crystal	space group	case	method	remark	result
one Ru atom filling a monovacancy 5.4 Å beneath the Cu(100) surface	-	-	RPBE on rescaled rev-vdW-DF2 geometries	the same calculation in rev-vdW-DF2 missed its lab check on pure metals	substitution energy (Ru taken from solid Ru, Cu returned to solid Cu) 0.93 eV
initially bare Al(110), after adsorbing 4.4 F per nm²	-	removal of one surface atom as AlF3(g), 0.90 nm² cell	rev-vdW-DF2//r2SCAN+rVV10	not checked against measurements; a rebuilt layer, which a real surface needn't reach; an upper bound	removal energy (at the easiest site found, with any ligands taken from the surface) 1.99 eV
amorphous Ga2O3	-	Ga atom (bonded to 5 O at 1.90 to 2.01 Å) (the lower in coupling of 2 such), defect-free, melt-quenched sample 4	LAK on r2SCAN geometries	such values missed their lab check; a learned potential made the glass	quadrupole coupling C_Q of ⁷¹Ga 10.8 MHz
gas-phase reaction WOF4(SMe2) → WOF4 + Me2S	-	-	a collision-limit estimate on ωB97M(2)//PBE0-D3(BJ)	not checked against measurements	log10 of an upper bound on the high-pressure rate constant in s⁻¹ (200 °C) 8.8; log10 of an upper bound on the high-pressure rate constant in s⁻¹ (300 °C) 10.4; log10 of an upper bound on the high-pressure rate constant in s⁻¹ (400 °C) 11.4
surface reaction CH3NC(CH3)O_ads → CH3C(O)NCH2_ads + H_ads on single-crystal Ru(0001)	-	-	harmonic transition-state theory on RPBE//rev-vdW-DF2	-	log10 of the forward rate constant in s⁻¹ (200 °C) 7.5; log10 of the forward rate constant in s⁻¹ (300 °C) 8.4; log10 of the forward rate constant in s⁻¹ (400 °C) 9.1; log10 of the backward rate constant in s⁻¹ (300 °C, per site at unit coverages) 6.0
the reaction cyclo[CH2CH2CH2CH2CH]* → cyclo[CH2CH2CH2CHCH]* + H* on Mo(321)	-	-	harmonic transition-state theory on RPBE//rev-vdW-DF2	-	log10 of the forward rate constant in s⁻¹ (200 °C) 11.3; log10 of the forward rate constant in s⁻¹ (300 °C) 11.6; log10 of the forward rate constant in s⁻¹ (400 °C) 11.8; log10 of the backward rate constant in s⁻¹ (300 °C, per site at unit coverages) 8.0
gas-phase electron-impact dissociative ionization e + FCO → CF⁺ + O + 2e	-	-	CCSD(T)//ωB97X-D3(BJ)	not checked against measurements	thermochemical threshold energy at 0 K 15.86 eV
the Σ31 (651)[-111] symmetric tilt grain boundary in CsCl-type RhAl	-	-	r2SCAN	-	shortest Al-Al distance 2.71 Å; shortest Al-Rh distance 2.40 Å; shortest Rh-Rh distance 2.78 Å
adsorbed SiHCl3 on alpha-quartz SiO2(0001), 9.7 geminal SiOH/nm²	-	undissociated, 0.70 molecules/nm²	r2SCAN+rVV10	-	deformation energy of the surface 0.01 eV; deformation energy of the adsorbate 0.00 eV; interaction energy of the deformed adsorbate and surface -0.38 eV; nonlocal dispersion term of the adsorption energy -0.26 eV; zero-point energy change on adsorption 0.01 eV; highest harmonic wavenumber of the adsorbate 2302 cm-1
amorphous mixed oxide of indium, gallium and zinc in the atomic proportions 4:2:3	-	Zn atom (bonded to 4 O; 2.92 Å from the defect) at an O vacancy holding one H (charge -1; as H on metal; the missing O was bonded to 3 In and 1 Zn; nearest metals In at 1.9 Å, In at 2.2 Å, In at 2.2 Å, In at 2.4 Å and Zn at 2.9 Å)	r2SCAN	not checked against measurements; a learned potential made the glass; it may ionize in a larger cell; metals trap two of the electrons, and in HSE06 such forms are almost never as stable as charge +1; without the cell's charged background, about 0.2 eV higher per unit of positive charge; with the core hole its sign may differ	initial-state Zn 1s binding-energy shift (relative to its element's mean in the defect-free film) -0.35 eV; initial-state Zn 1s binding-energy shift (relative to the same atom without the defect) 0.27 eV
regular Si-O bond near the interface of SiO2 on GaN(1-100)	-	1.3 Å into the amorphous SiO2 from interface 1, total charge 0, reaction: Si-O + H2 → Si-H + H-O	HISS + transition-state theory with a kT/h prefactor	one path at one site in one model; not checked against measurements	log10 of the zero-point-corrected forward rate per second (at 125 °C) -27.6; log10 of the zero-point-corrected forward rate per second (at 400 °C) -10.8; log10 of the zero-point-corrected reverse rate per second (at 125 °C) -5.1; log10 of the zero-point-corrected reverse rate per second (at 400 °C) 2.5
low-density a-InGaZnO4 model with ρ = 4.75 g·cm⁻³	-	O atom (bonded to 1 In, 1 Ga and 1 Zn; to 2 In, 1 Ga and 1 Zn without the defect; 3.76 Å from the defect) at an O vacancy (charge 0; the missing O was bonded to 3 In and 1 Ga; nearest metals In at 2.0 Å, Ga at 2.0 Å, In at 2.2 Å, In at 2.5 Å and Zn at 3.5 Å)	LAK on r2SCAN geometries	such values missed their lab check; a learned potential made the glass	quadrupole coupling C_Q of ¹⁷O 4.05 MHz
θ-Al2O3	-	vacancy-vacancy pair (V_Al–V_O), charge -2, spin 1/2, on the Al site with 4 O at a mean 1.77 Å and the O site with 3 Al at a mean 1.83 Å, about Cs symmetry, nucleus: O with 4 Al at 1.81 to 2.02 Å, 1.99 Å from the atom with the most spin	HSE06	-	principal ¹⁷O hyperfine value (smallest in size) -84.0 MHz; principal ¹⁷O hyperfine value (middle in size) -84.1 MHz; principal ¹⁷O hyperfine value (largest in size) -108 MHz; core-polarization part of the isotropic ¹⁷O hyperfine coupling 4.88 MHz
AlMe3 adsorbed on a free monolayer of MoSe2	-	coverage 0.66 per nm², intact	HSE06-D3//r2SCAN+rVV10	not checked against measurements	adsorption energy (against half a free Al2Me6 molecule) -0.29 eV
gas-phase reaction HF + SiH3OSiOSiH3 → SiHF(OSiH3)2	-	second reactant: a molecular model of a twofold Si, which is a silylene; surface modeled: silica	CCSD(T)//ωB97X-D3(BJ)	not checked against measurements	activation enthalpy at 298 K (from separated reactants, singlet path) 69.8 kJ/mol
free pair of neutral sulfur and copper atoms	-	lowest state found, head-on (180° c.m. scattering), c.m. energies	scalar-relativistic PBE0	not checked against measurements	distance of closest approach (at 1000 eV) 0.4803 Å; distance of closest approach (at 3000 eV) 0.3217 Å
non-crystalline In-Zn oxide of metal composition In:Zn = 1:2	-	In atom (neighbours O at 2.07, 2.14, 2.16, 2.17 and 2.22 Å; nearest metal Zn at 2.86 Å; 2.66 Å from the defect) at interstitial H (charge +1; as a hydroxyl; nearest metals Zn at 2.4 Å, Zn at 2.6 Å, Zn at 2.6 Å, In at 2.7 Å and In at 2.8 Å)	r2SCAN ΔSCF	not checked against measurements; a learned potential made the glass; without the cell's charged background, about 0.2 eV higher per unit of positive charge	core-level In 3d binding-energy shift (relative to its element's mean in the defect-free film) 0.46 eV
non-crystalline In-Zn oxide of metal composition In:Zn = 2:1	-	O atom (neighbours Zn at 1.92 Å (which has 4 O), Zn at 1.97 Å (4 O), Zn at 2.03 Å (4 O), In at 2.22 Å (6 O); 2.7 Å from the defect) at an O vacancy holding two H (charge 0; as two H on metals; the missing O was bonded to 2 In and 2 Zn; nearest metals In at 2.1 Å, Zn at 2.2 Å, Zn at 2.3 Å, In at 2.3 Å and Zn at 3.3 Å)	LAK ΔSCF on r2SCAN geometries	not checked against measurements; a learned potential made the glass	core-level O 1s binding-energy shift (relative to its element's mean in the defect-free film) -0.28 eV
chlorinated m-HfO2(-111) with 9.2 Cl/nm²	-	reaction Hf(NMe3)* + 4 Cl* → Hf vacancy + HfCl4(NMe3)(g) at a top Hf atom (originally bonded to 4 O and 3 Cl), A = 1.31 nm² per surface cell	HSE06-D3(BJ)//r2SCAN+rVV10	not checked against measurements; includes the strain of a crowded layer; may include a rearrangement of the surface	desorption energy of the etch product 2.05 eV
gas-phase reaction Ta(iBu)F4 → TaF4 + iBu	-	-	a collision-limit estimate on r2SCAN-D4//PBE0-D3(BJ)	not checked against measurements	log10 of an upper bound on the high-pressure rate constant in s⁻¹ (200 °C) -9.6; log10 of an upper bound on the high-pressure rate constant in s⁻¹ (300 °C) -4.4; log10 of an upper bound on the high-pressure rate constant in s⁻¹ (400 °C) -0.8
an O vacancy near the interface of amorphous Al2O3 on β-Ga2O3(-201)	-	3.1 Å into the β-Ga2O3 from interface 2, at a site bonded to 3 Ga	HSE06	one site in one model	net spin moment (charge state 0) 0.00 μB; shortest distance across the vacancy, Ga-Ga (charge state 0) 3.12 Å
Rh	Fm-3m, no. 225	nitrogen interstitial at a coherent twin boundary (CTB) lying on (111)	PBEsol on r2SCAN geometries	not checked against measurements	segregation energy (on the lowest site in the fault, negative if bound) 0.064 eV; segregation energy (on the lowest site near the fault, negative if bound) 0.012 eV
fluorinated silicate glass (SiOF) containing 7 at.% F (Si36F8O68 cell)	-	reaction Si-O + HF → Si-F + H-O of one molecule with one Si-O bond, for one representative 1.62 Å Si–O bond, attacked Si coordinated by 4 O, leaving O by 2 Si, Si–O–Si angle 142°	PBE0-D3(BJ) on r2SCAN+rVV10 geometries	the same calculation in r2SCAN+rVV10 missed its lab check on reaction energies; the glass is a bond-switching model	reaction energy (from the free gas and the empty glass, negative if favourable) 0.19 eV
YAl3N4	Cm	interstitial B, an ordered alloy	DD-RSH-CAM	a lower state may be missing; the guest may have taken a host atom's site; this method missed its lab check	highest stable charge 3 e